Simulation summary

the reaction TiI4* + Si* → TiI3* + SiI* on TiSi(210) was studied in non-spin-polarized r2SCAN+rVV10//rev-vdW-DF2 (remark: the same calculation in rev-vdW-DF2 missed its lab check; these minima needn't be the lowest), where its forward activation energy from the local minimum immediately preceding the transition state equals 0.124 eV and its reverse Ea from the product-side minimum next to the TS equals 0.491 eV. A substitutional C impurity at the Ti site in cubic strontium titanate (Pm-3m) (chemical potentials referenced to the elemental phases) was studied in HSE06 (remark: a hybrid suits this metal reservoir poorly; not checked against measurements), where its E_form (EF at midgap) equals 7.18 eV, its energetically most favorable charge state, Fermi level halfway between VBM and CBM equals 0.00 e, its E_form at the VBM (q = +4) equals 3.04 eV and its E_form at the VBM (q = 0) equals 7.18 eV. An O atom (in C3H8AlO2; bonded to H and Al) of the adsorbed product of the step O-AlMe(OiPr)* + H2O → O-Al(OH)(OiPr)* + CH4 (earlier: AlMe2(OiPr) monomer binds at O-H and loses Me as CH4) on amorphous InGaZnO4 with a surface OH density of 6.9 nm⁻² (coverage 0.86 × 10¹⁴ cm⁻²) was studied in r2SCAN on r2SCAN+rVV10 geometries (remark: one small patch, and a learned potential made the glass; the surface is metastable, as it has a lower form; the product may have lower forms), where its atoms-in-molecules (AIM) charge on O in the ground state equals -1.46 e, its Bader charge of O with the core hole (hole charge included) equals -0.96 e and its extra electrons in the adsorbate's Bader volumes with the core hole relative to the ground state (overestimate of charge transfer) equals 0.14. A Ga atom (bonded to 4 O; 3.46 Å from the defect) at interstitial H (charge +1; as a hydroxyl; nearest metals Ga at 2.3 Å, Zn at 2.4 Å, Ga at 2.5 Å, Ga at 2.9 Å and In at 3.3 Å) in amorphous In-Ga-Zn oxide (In:Ga:Zn = 2:1:2) was studied in r²SCAN (remark: not checked against measurements; a learned potential made the glass; includes a lasting rearrangement of the glass; without the cell's charged background, about 0.2 eV higher per unit of positive charge; with the core hole its sign may differ), where its initial-state Ga 1s core-level binding energy shift relative to the Ga average in the defect-free film equals 0.02 eV and its initial-state ΔBE(Ga 1s) vs. the same atom without the defect equals 0.04 eV. Within PBEsol on r2SCAN geometries, Br on O's site at the prismatic stacking fault on (11-20) in zinc oxide (P63mc) (R = 1/2[1-101], q = +1) (remark: not checked against measurements) is found to have a segregation energy at the site closest to the fault plane (negative = bound) of -0.397 eV. A substitutional Al impurity at the Hf site next to the O vacancy in m-hafnium oxide (charge 0, spin 1/2, on the O site with 3 Hf at a mean 2.08 Å, about C1 symmetry, nucleus: Hf with 6 O at 2.03 to 2.25 Å, 3.41 Å from the atom with the most spin) was studied in PBEsol on HSE06 geometries (remark: hardly checked against measurements for such a metal; the orbital term is left out, and may be large; the isotropic part lacks core polarization), where its Hf-177 isotropic HFCC equals 122 MHz and its ¹⁷⁷Hf anisotropic hyperfine parameter b (A∥ = a + 2b) equals 9.80 MHz. interstitial N at the Σ7 (321)[-111] symmetric tilt grain boundary in CsCl-type NiAl (1.09 solute atoms per nm²) was studied in RPBE (remark: not checked against measurements), where its energy of segregation from the same kind of site in bulk NiAl to the most stable site (negative if bound) equals -1.02 eV. Within r2SCAN+rVV10, Al,Ti-codoped polar orthorhombic (Pca2_1) Hf0.5Zr0.5O2 with Al on 12.5% and Ti on 6.25% of the cation sites and compensating vacancies on 3.12% of the O sites (zero external stress, random alloy modelled by one Hf13Zr13Al4Ti2O62 SQS) (remark: a more distorted form of the stress-free polar phase is lower) is found to have a mean Bader charge on Al atoms of 2.59 e, a mean Bader charge on Hf atoms of 2.71 e, a mean Bader charge on Zr atoms of 2.69 e, a mean Bader charge on Ti atoms of 2.34 e and a mean Bader charge on O atoms of -1.38 e. Within DD-r2SCAN, a substitutional Hg impurity at the Si site in 4H-silicon carbide (at the h site of Si, total magnetic moment 1 μ_B for q = -1 and 0 μ_B for q = -2) (remark: such barriers missed their lab check, and real ones can be far lower) is found to have an electron capture barrier Eb (classical, CCD, initial charge state q = -1) of 1.48 eV, a Marcus activation energy for electron capture by the defect in charge state -1 of 1.78 eV and a Marcus hole-capture barrier, q = -2 of 1.65 eV. an interstitial O2 molecule in 1:2:1 amorphous In-Ga-Zn oxide (ratio In:Ga:Zn) (at a site beside a void where it rests at charge 0 as a triplet O2 molecule, with O bonded to In at 2.59 Å, and O bonded to In at 2.45 Å) was studied in r²SCAN (remark: a learned potential made the glass; not checked against measurements, and a related check on crystals missed; one site in one model; includes a lasting rearrangement of the glass), where its U_eff equals 0.88 eV. gaseous c-C4F6 (name: hexafluorocyclobutene) was studied in r2SCAN-D4//ωB97X-D3(BJ) (remark: this method's mean absolute error is over its lab check's limit), where its VIE equals 11.20 eV and its adiabatic electron affinity EA_ad equals 0.75 eV. Within rev-vdW-DF2 on r2SCAN+rVV10 geometries, single Co atom on freestanding GaS monolayer with one S vacancy in the top S layer (remark: not checked against measurements; leaving the opening costs more) is found to have a through-plane migration barrier across the sheet from the deepest site of 2.99 eV.